PBEsol+DMFT predicts that Mg5BeNiO8 [Immm] has a largest lasting moment of a d shell in the paramagnet of 0.047 μB and a largest instantaneous moment of a d shell of 1.165 μB.

PBEsol+DMFT predicts that trigonal KPdAu₃C₆N₆ [P312, #149] has a largest lasting moment of a d shell in the paramagnet of 1.388 μB and a largest instantaneous moment of a d shell of 1.564 μB.

PBEsol+DMFT predicts that tetragonal Mn₇InN₂ [P4/mmm, #123] has a largest lasting moment of a d shell in the paramagnet of 2.187 μB and a largest instantaneous moment of a d shell of 2.858 μB.

PBEsol+DMFT predicts that monoclinic ZrV₂Te₄ [C2/m, #12] (constrained to the TiV₂Te₄ lattice) has a largest lasting moment of a d shell in the paramagnet of 1.965 μB and a largest instantaneous moment of a d shell of 2.554 μB.

PBEsol+DMFT predicts that rhombohedral MnCo₄In₃ [R3̄m, #166] (ε_biax = +0.5% in the (0001) plane) has a largest lasting moment of a d shell in the paramagnet of 3.608 μB and a largest instantaneous moment of a d shell of 3.755 μB.

PBEsol+DMFT predicts that orthorhombic WNbTe₄ [Cmm2, #35] has a largest lasting moment of a d shell in the paramagnet of 0.166 μB, a largest instantaneous moment of a d shell of 1.743 μB and a mass enhancement of the quasiparticles of 1.059.

PBEsol+DMFT predicts that rhombohedral Mn₃Cr₅Fe₃Si₅ [R3m, #160] (ε_biax = +1.5% in the (0001) plane) has a largest lasting moment of a d shell in the paramagnet of 2.711 μB and a largest instantaneous moment of a d shell of 3.066 μB.

PBEsol+DMFT gives PdNi3S4 [P-43m] a largest lasting moment of a d shell in the paramagnet of 0.151 μB, a largest instantaneous moment of a d shell of 1.105 μB and a mass enhancement of the quasiparticles of 1.329.

PBEsol+DMFT predicts that tetragonal RhCo₆Pt [P4/mmm, #123] has a largest lasting moment of a d shell in the paramagnet of 0.856 μB, a largest instantaneous moment of a d shell of 1.665 μB and a mass enhancement of the quasiparticles of 2.231.

PBEsol+DMFT gives monoclinic Sr₂CoGa₂O₆ [C2/m, #12] a largest lasting moment of a d shell in the paramagnet of 2.868 μB and a largest instantaneous moment of a d shell of 2.894 μB.

PBEsol+DMFT gives MnCr4Al [F-43m] a largest lasting moment of a d shell in the paramagnet of 1.753 μB, a largest instantaneous moment of a d shell of 2.654 μB and a mass enhancement of the quasiparticles of 2.319.

PBEsol+DMFT predicts that Co3Si [P63/mmc] has a largest lasting moment of a d shell in the paramagnet of 0.271 μB, a largest instantaneous moment of a d shell of 1.435 μB and a mass enhancement of the quasiparticles of 1.529.